Calculated properties

CoAl [Pm-3m], under [100] uniaxial compressive stress / DFT-r2SCAN (remark: run without spin, though a magnetic state lies lower at the highest stress) / Co–Co distance for the most elongated neighbor pair under 0% compressive strain: 2.820 Å / Co–Co distance for the most elongated neighbor pair under 0.8% compressive strain: 2.826 Å / Co–Co distance for the most elongated neighbor pair under 2% compressive strain: 2.834 Å / Co–Co distance for the most elongated neighbor pair under 4% compressive strain: 2.850 Å / Co–Co distance for the most elongated neighbor pair under 6% compressive strain: 2.865 Å
Co [P6_3/mmc], (0001)[1-100] shear test under a steady hydrostatic tensile preload of 2 GPa, otherwise free to deform, stress and strain zeroed after preloading / DFT-PBEsol / d(Co–Co) (most elongated Co–Co bond, shear strain γ = 0%): 2.447 Å / d(Co–Co) (most elongated Co–Co bond, shear strain γ = 1.4%): 2.463 Å / d(Co–Co) (most elongated Co–Co bond, shear strain γ = 3.5%): 2.493 Å / d(Co–Co) (most elongated Co–Co bond, shear strain γ = 7%): 2.560 Å / d(Co–Co) (most elongated Co–Co bond, shear strain γ = 8.8%): 2.609 Å / d(Co–Co) (most elongated Co–Co bond, shear strain γ = 9.3%): 2.627 Å